Computed values

Compound & Symmetry & Case & Method & Remark & Result \\
\hline
Bi$_2$PdO$_4$ & P4/ncc, #130 & gap: HSE06, wavelength: 193, period: 100, width: 30, height: 150 & Meep, on PBEsol with the gap of HSE06 & - & 193 nm extinction ratio as a wire-grid polarizer 32.6 dB; transmittance of the wire-grid polariser at a wavelength of 193 nm 23 % \\
Cu$_2$MgTi$_2$Ta$_2$O$_{12}$ & Pnnn, #48 & - & Meep, on r2SCAN+U with the gap of HSE06 & - & 193 nm extinction ratio as a wire-grid polarizer 42.0 dB; transmittance of the wire-grid polariser at a wavelength of 193 nm 28 % \\
r-BN & R3m & - & Meep, on r2SCAN with the gap of HSE06 & - & 193 nm extinction ratio as a wire-grid polarizer 33.0 dB; transmittance of the wire-grid polariser at a wavelength of 193 nm 14 % \\
Ca2TeBr2 & P-3m1 & - & Meep, on r2SCAN with the gap of HSE06 & - & 193 nm extinction ratio as a wire-grid polarizer 35.9 dB; transmittance of the wire-grid polariser at a wavelength of 193 nm 25 % \\
Y2AlTeSeBr3Cl2 & C2 & - & Meep, on r2SCAN with the gap of HSE06 & - & 193 nm extinction ratio as a wire-grid polarizer 53.4 dB; transmittance of the wire-grid polariser at a wavelength of 193 nm 28 % \\
ordered Cd$_{0.25}$Zn$_{0.75}$MnS$_2$ & P1, #1 & - & Meep, on r2SCAN with the gap of HSE06 & - & 193 nm extinction ratio as a wire-grid polarizer 39.8 dB; transmittance of the wire-grid polariser at a wavelength of 193 nm 26 % \\
BaBi$_2$O$_4$ & C2/m, #12 & - & Meep, on r2SCAN+rVV10 with the gap of HSE06 & - & 193 nm extinction ratio as a wire-grid polarizer 57.2 dB; transmittance of the wire-grid polariser at a wavelength of 193 nm 28 % \\
Zn$_3$In$_8$Sn$_3$N$_{14}$ & P2$_1$, #4 & - & Meep, on r2SCAN+rVV10 with the gap of HSE06 & - & 193 nm extinction ratio as a wire-grid polarizer 50.8 dB; transmittance of the wire-grid polariser at a wavelength of 193 nm 27 % \\
Dy$_6$BiO$_{12}$ & R$\bar{3}$, #148 & - & Meep, on r2SCAN with the gap of HSE06 & - & 193 nm extinction ratio as a wire-grid polarizer 1.9 dB; transmittance of the wire-grid polariser at a wavelength of 193 nm 86 % \\
Ca$_5$MgZn$_8$O$_2$N$_8$ & P6$_3$mc, #186 & gap: own, wavelength: 193, period: 100, width: 30, height: 150 & Meep, on r2SCAN & - & 193 nm extinction ratio as a wire-grid polarizer 35.8 dB; transmittance of the wire-grid polariser at a wavelength of 193 nm 28 % \\
ordered In$_{0.8}$Ga$_{0.2}$N & Cmc2$_1$, #36 & - & Meep, on r2SCAN with the gap of HSE06 & - & 193 nm extinction ratio as a wire-grid polarizer 44.3 dB; transmittance of the wire-grid polariser at a wavelength of 193 nm 27 % \\
ordered Pt$_3$Ga$_{0.5}$Al$_{0.5}$ & Fm$\bar{3}$m, #225 & - & Meep, on r2SCAN & - & 193 nm extinction ratio as a wire-grid polarizer 23.7 dB; transmittance of the wire-grid polariser at a wavelength of 193 nm 28 % \\
Li$_4$Sr$_3$Ge$_2$N$_6$ & C2/m, #12 & - & Meep, on r2SCAN with the gap of HSE06 & - & 193 nm extinction ratio as a wire-grid polarizer 42.9 dB; transmittance of the wire-grid polariser at a wavelength of 193 nm 27 % \\
As$_2$O$_2$Se & P1, #1 & - & Meep, on r2SCAN+rVV10 with the gap of HSE06 & - & 193 nm extinction ratio as a wire-grid polarizer 33.2 dB; transmittance of the wire-grid polariser at a wavelength of 193 nm 28 % \\
NbVO$_5$ & Pnma, #62 & gap: HSE06, wavelength: 193, period: 100, width: 30, height: 150 & Meep, on r2SCAN with the gap of HSE06 & - & 193 nm extinction ratio as a wire-grid polarizer 18.5 dB; transmittance of the wire-grid polariser at a wavelength of 193 nm 27 % \\
Ni$_2$MnS$_3$ & P6$_3$/mmc, #194 & gap: G0W0, wavelength: 193, period: 100, width: 30, height: 150 & Meep, on r2SCAN with the gap of VASP's G₀W₀@r2SCAN & - & 193 nm extinction ratio as a wire-grid polarizer 34.3 dB; transmittance of the wire-grid polariser at a wavelength of 193 nm 25 % \\
γ-Li$_3$PS$_4$ & - & gap: G0W0, wavelength: 193, period: 100, width: 30, height: 150 & Meep, on r2SCAN+rVV10 with the gap of G₀W₀@r2SCAN & - & 193 nm extinction ratio as a wire-grid polarizer 11.9 dB; transmittance of the wire-grid polariser at a wavelength of 193 nm 28 % \\
TiGeVO$_6$ & P4$_2$nm, #102 & gap: HSE06, wavelength: 193, period: 100, width: 27, height: 150 & Meep, on r2SCAN+U with the gap of HSE06 & - & 193 nm extinction ratio as a wire-grid polarizer 39.7 dB; transmittance of the wire-grid polariser at a wavelength of 193 nm 35 % \\
Sr2La3Nb3O14 & C2 & - & Meep, on r2SCAN with the gap of HSE06 & - & 193 nm extinction ratio as a wire-grid polarizer 45.2 dB; transmittance of the wire-grid polariser at a wavelength of 193 nm 28 % \\
SrBi$_2$O$_4$ & C2/m, #12 & - & Meep, on r2SCAN with the gap of HSE06 & - & 193 nm extinction ratio as a wire-grid polarizer 29.9 dB; transmittance of the wire-grid polariser at a wavelength of 193 nm 31 % \\
NiV$_2$O$_6$ & P$\bar{1}$, #2 & - & Meep, on r2SCAN+U with the gap of HSE06 & - & 193 nm extinction ratio as a wire-grid polarizer 35.9 dB; transmittance of the wire-grid polariser at a wavelength of 193 nm 26 % \\
Sb$_3$AsO$_6$ & R$\bar{3}$m, #166 & - & Meep, on r2SCAN+rVV10 with the gap of HSE06 & - & 193 nm extinction ratio as a wire-grid polarizer 35.5 dB; transmittance of the wire-grid polariser at a wavelength of 193 nm 24 % \\
SrNb$_2$N$_4$ & Pnma, #62 & - & Meep, on r2SCAN with the gap of HSE06 & - & 193 nm extinction ratio as a wire-grid polarizer 31.3 dB; transmittance of the wire-grid polariser at a wavelength of 193 nm 28 % \\
NaLiTe & Pnma, #62 & - & Meep, on r2SCAN+rVV10 with the gap of HSE06 & - & 193 nm extinction ratio as a wire-grid polarizer 23.3 dB; transmittance of the wire-grid polariser at a wavelength of 193 nm 31 % \\
fergusonite LuTaO$_4$ & C2/c, #15 & - & Meep, on r2SCAN with the gap of HSE06 & - & 193 nm extinction ratio as a wire-grid polarizer 10.0 dB; transmittance of the wire-grid polariser at a wavelength of 193 nm 26 % \\
CrTi2V2O8 & P1 & gap: own, wavelength: 193, period: 100, width: 30, height: 150 & Meep, on r2SCAN+U & - & 193 nm extinction ratio as a wire-grid polarizer 41.7 dB; transmittance of the wire-grid polariser at a wavelength of 193 nm 28 % \\
beta-MnS & F-43m & - & Meep, on r2SCAN+rVV10 with the gap of HSE06 & - & 193 nm extinction ratio as a wire-grid polarizer 18.1 dB; transmittance of the wire-grid polariser at a wavelength of 193 nm 38 % \\
Ac$_2$HPO$_2$ & Imm2, #44 & - & Meep, on r2SCAN+D4 with the gap of HSE06 & - & 193 nm extinction ratio as a wire-grid polarizer 22.9 dB; transmittance of the wire-grid polariser at a wavelength of 193 nm 28 % \\
olivine-type Mn2SiS4 & Pnma & gap: HSE06, wavelength: 193, period: 100, width: 30, height: 150 & an index that was given by hand & with an index that was given by hand & 193 nm extinction ratio as a wire-grid polarizer 62.0 dB; transmittance of the wire-grid polariser at a wavelength of 193 nm 28 %; index of refraction of the film at 193 nm 2.22; extinction coefficient k of the film at 193 nm 1.17 \\
CaBi$_2$O$_4$ & C2/m, #12 & - & Meep, on r2SCAN with the gap of HSE06 & - & 193 nm extinction ratio as a wire-grid polarizer 50.1 dB; transmittance of the wire-grid polariser at a wavelength of 193 nm 27 % \\
Sr$_5$Ge$_2$N$_6$ & C2/c, #15 & - & Meep, on r2SCAN with the gap of HSE06 & - & 193 nm extinction ratio as a wire-grid polarizer 42.1 dB; transmittance of the wire-grid polariser at a wavelength of 193 nm 27 % \\
Na$_3$Se$_4$ & P1, #1 & gap: HSE06, wavelength: 193, period: 100, width: 30, height: 200 & Meep, on r2SCAN+rVV10 with the gap of HSE06 & - & 193 nm extinction ratio as a wire-grid polarizer 51.9 dB; transmittance of the wire-grid polariser at a wavelength of 193 nm 19 % \\